Computed values

r2SCAN+rVV10 run on POCl2F [#62] finished: calculated least direct gap = 5.58 eV
r2SCAN meta-GGA run on RbNbO3 [R3m] finished: calculated least direct gap = 3.87 eV